Task: estimate the AM05 result for a neutral Te-on-Cd antisite defect in rhombohedral ordered Mg0.5Cd0.25Zn0.25Te (R3m, no. 160) (32 atoms per supercell, pure elements as reference) (remark: doubtful: it includes the strain energy of another functional's geometry).
Answer: formation enthalpy 2.28 eV

Task: estimate the HSE06 result for a neutral Zr-on-Zn antisite defect (8-fold site) in trigonal Zn3ZrY2 (P-3m1, no. 164) (36 atoms per supercell, pure elements as reference) (remark: doubtful: it includes the strain energy of another functional's geometry).
Answer: formation enthalpy 1.93 eV